First-principles data

Formula, Case, Method, "R(Cu-O), central atom-ligand [Å]", "R(Cu-C), central atom-ligand [Å]", Intrinsic atomic orbital charge on the central Cu [e], Bader charge of the central Cu atom [e]
gaseous Cu(acac)(C2H4), acac: acetylacetonato, PBE0-D3(BJ), 1.917, 1.963, 0.94, 0.78